At the r²SCAN level, Mg$_{2}$ZnIn (P4/mmm, tetragonal) shows a states at the Fermi level of 0.34 per eV per atom.
According to r²SCAN, Y$_{6}$CoPd$_{2}$ (P2$_{1}$/c, monoclinic) has a states at the Fermi level of 0.88 per eV per atom.
According to r²SCAN, Hf$_{3}$Fe$_{8}$In (R3m, rhombohedral) has a states at the Fermi level of 0.63 per eV per atom.
At the r2SCAN+rVV10 level, Ba$_{2}$AgAs$_{3}$ (Fmmm, orthorhombic) shows a states at the Fermi level of 0.28 per eV per atom.
At the r²SCAN level, Ni$_{12}$ZnIn$_{3}$ (P4/mmm, tetragonal) shows a states at the Fermi level of 0.63 per eV per atom.
At the r²SCAN level, Mn$_{2}$TiSi (Fm-3m, cubic) shows a states at the Fermi level of 0.64 per eV per atom.
At the r²SCAN level, Ca$_{2}$MgRh$_{5}$Si$_{2}$ (P4/mbm, tetragonal) shows a states at the Fermi level of 0.37 per eV per atom.
At the r²SCAN level, CaMg$_{2}$Zn$_{9}$ (R-3m, rhombohedral) shows a states at the Fermi level of 0.27 per eV per atom.
According to r²SCAN, Sr$_{3}$Ni$_{2}$As$_{4}$ (C2/m, monoclinic) has a states at the Fermi level of 0.43 per eV per atom.
According to r²SCAN, Li$_{2}$AgIn (F-43m, cubic) has a states at the Fermi level of 0.31 per eV per atom.
According to r²SCAN, NiAs-type vanadium phosphide has a states at the Fermi level of 0.38 per eV per atom.
At the r²SCAN level, Sc$_{2}$Mg$_{5}$Al (Amm2, orthorhombic) shows a states at the Fermi level of 0.58 per eV per atom.
According to r²SCAN, Mg$_{5}$NiPt$_{4}$ (P4/mmm, tetragonal) has a states at the Fermi level of 0.22 per eV per atom.
According to r²SCAN, Ba$_{5}$Pt$_{2}$Au$_{5}$ (C2/m, monoclinic) has a states at the Fermi level of 0.51 per eV per atom.
According to r²SCAN, Ca$_{2}$ZnAl (Amm2, orthorhombic) has a states at the Fermi level of 0.58 per eV per atom.
At the r²SCAN level, Fe$_{3}$Co (Imma, orthorhombic) shows a states at the Fermi level of 0.34 per eV per atom.
At the r2SCAN+rVV10 level, Sr$_{2}$Ca$_{4}$Bi$_{3}$F$_{2}$ (I4/mmm, tetragonal) shows a states at the Fermi level of 0.49 per eV per atom.
According to r2SCAN+rVV10, nickel diselenide (P-3m1, trigonal) has a states at the Fermi level of 0.43 per eV per atom.
According to r²SCAN, CeNi$_{2}$P$_{2}$ (I4/mmm, tetragonal) has a states at the Fermi level of 0.46 per eV per atom.
At the r²SCAN level, SrYAuSi$_{3}$ (Fmmm, orthorhombic) shows a states at the Fermi level of 0.37 per eV per atom.
At the r2SCAN+rVV10 level, AgAu2SiTe4 (I-42m) shows a states at the Fermi level of 0.61 per eV per atom.
According to r²SCAN, CaGa$_{6}$Al$_{2}$ (Immm, orthorhombic) has a states at the Fermi level of 0.28 per eV per atom.
According to r²SCAN, Hf$_{2}$Co$_{3}$Ru (R-3m, rhombohedral) has a states at the Fermi level of 0.84 per eV per atom.
At the r²SCAN level, CsHg (P-1, triclinic) shows a states at the Fermi level of 0.73 per eV per atom.